Q: What does HSE06 on r²SCAN geometries give for a Ga atom (bonded to 4 O; 3.71 Å from the defect) at interstitial H (charge +1; as a hydroxyl; nearest metals Zn at 2.4 Å, Zn at 2.4 Å, Zn at 2.4 Å, Zn at 2.6 Å and In at 2.7 Å) in amorphous In-Ga-Zn-O (In:Ga:Zn = 1:1:4) (remark: such values missed their lab check; a learned potential made the glass; includes a lasting rearrangement of the glass)?
A: The ⁷¹Ga quadrupole coupling C_Q (eQV_zz/h) is -13.9 MHz.

Task: estimate the HSE06 result for Sc on Si's site next to vanadium (V, which isn't a vacancy) on Si's site in 4H-SiC (P63mc) (4H polytype, charge +1, spin 1/2, on the quasi-cubic site of Si and the quasi-cubic site of Si, about C1 symmetry, nucleus: C with 4 Si at 1.90 to 1.95 Å and 1 Sc at 2.94 Å, 3.17 Å from the atom with the most spin).
Answer: ¹³C Fermi contact term a 6.10 MHz, ¹³C anisotropic hyperfine parameter b (A∥ = a + 2b) 3.23 MHz, Voronoi spin population of the atom 0.028 electrons, s-orbital spin population in the atom's PAW sphere 0.001 electrons and atomic p spin population ρ_p (PAW sphere) 0.017 electrons

Q: What does TASK give for an O vacancy near the interface of Al2O3 on GaN(0001) (2.7 Å into the amorphous Al2O3 from interface 1, the Ga face, (0001), of GaN against Al2O3) (remark: one site in one model; a metastable level in HSE06; a nearby site is lower; a lower state of another sort isn't counted; the carrier is trapped on other atoms nearby; the same calculation in HSE06 missed its lab check)?
A: The E_t − E_v (+1/0), GaN is 2.81 eV.

Q: What does r²SCAN give for the 12 O atoms (those within 4 Å of the defect) at an O vacancy (charge +2; the missing O was bonded to 4 In; nearest metals In at 2.1 Å, In at 2.4 Å, In at 2.4 Å, In at 2.7 Å and In at 3.6 Å) in amorphous In-Ga-Zn-O (In:Ga:Zn = 10:1:1) (remark: not checked against measurements; a learned potential made the glass; without the cell's charged background, about 0.2 eV higher per unit of positive charge)?
A: The mean O 1s ΔBE (initial state, same atoms, defective minus defect-free) is 0.24 eV.

Q: What does r²SCAN give for an O atom (bonded to 1 In and 2 Ga; 3.33 Å from the defect) at an O vacancy (charge 0; the missing O was bonded to 2 In and 1 Ga; nearest metals In at 1.8 Å, Ga at 1.8 Å, In at 2.5 Å, Ga at 3.6 Å and Ga at 3.6 Å) in a-InGaO (In:Ga = 1:2) (remark: such values missed their lab check; a learned potential made the glass)?
A: The nuclear quadrupole coupling constant C_Q of ¹⁷O is 5.08 MHz and the asymmetry parameter η of the electric field gradient tensor is 0.07.

Q: What does HISS give for a vacancy of Hf next to a vacancy of O in monoclinic HfO2 (P21/c) (on the O site with 3 Hf neighbours at a mean 2.08 Å, net spin 2 μB at charge +2 and 1 μB at charge +1) (remark: such values missed their lab check)?
A: The emission linewidth at 0 K for electron capture by the +2 charge state is 0.61 eV.

Q: What does rev-vdW-DF2 give for the band of the antisymmetric deformation of CH3 bonded to O (6 modes per cell) at the reacting site after the step Si-H* + Hf(OMe)4 → Si-Hf(OMe)3* + MeOH on H-terminated Si(100)-(2×1) (one H per dimer atom) (1.2 nm² cell) (remark: the product may have lower forms)?
A: The intensity-weighted average harmonic wavenumber is 1435 cm-1.

Q: What does optB88-vdW//rev-vdW-DF2 give for the bond-breaking step O3* → O2* + O* on oxygen-precovered rhodium (211), 7.5 O nm⁻² (1.07 nm² cell) (remark: not checked against measurements; a stray imaginary mode, so a lower structure may lie near; an adsorbed state may be short-lived; it may split as it lands)?
A: The energy of reaction with all species adsorbed separately is -1.85 eV.

Q: What does r²SCAN ΔSCF on r²SCAN+rVV10 geometries give for a surface Mo atom (bonded to 10 Mo, and to Hf of the adsorbate; 0.1 Å below the adsorbate-free surface's top heavy atom) beside intact adsorbed Hf(OiPr)4 on clean Mo(110) (coverage 0.65 per nm²) (remark: its lab check passed, but had no case like this)?
A: The E_B(Mo 3d5/2) (E_F = 0, calibrated to one experimental line) is 227.41 eV, the E_B(Mo 3d5/2) − E_B(substrate Mo 3d5/2) is -0.49 eV, the initial-state component of the Mo 3d5/2 binding energy shift with respect to the substrate line is -0.45 eV and the relaxation contribution to the Mo 3d5/2 chemical shift with respect to the substrate peak is -0.04 eV.

Q: What does rev-vdW-DF2 give for the band of the symmetric C-H stretch of CH3 bonded to C (2 modes per cell) at the reacting site after the step O-H* + Ru(EtCp)(dmpd) → O-Ru(dmpd)* + EtCpH (dmpd = 2,4-dimethylpentadienyl) on α-cristobalite SiO2(101) surface with 4.9 single silanol groups per nm² (1.6 nm² cell) (remark: not checked against measurements; the product may have lower forms)?
A: The out-of-plane IR intensity per cell is 11 km/mol.

Q: What does r²SCAN give for O_i diffusion in MoN (Pnma) (at rest O takes a site of N and pushes that atom out, at the highest saddle for diffusion along [010], O next to 2 Mo and 2 N)?
A: The lower vibrational energy ħω of O perpendicular to the migration path (host atoms fixed) is 51 meV and the vibrational quantum of O for the higher of two modes orthogonal to the reaction coordinate (rigid host) is 104 meV.

Task: estimate the ωB97M-V/C-PCM//B3LYP-D4 result for the aqueous cleavage of the W-O bond of WO2(OH)-OWO2OH (a cluster model of WO3) by HF2⁻ (1 further explicit water, etchant at 1 mol/L, an alternative to the lowest path found, direct path with no adduct) (remark: this method missed its lab check; the metal has fewer neighbors than in many solids, so may react far more easily than its film; the metal may hold too few waters; with so few waters the barrier may be far off; ωB97M-V's barriers on metals are below measured ones; forms with a further bridge, which can be much lower, were left out).
Answer: ΔG‡(25 °C, largest rise from reactants or any earlier minimum) 5.2 kJ/mol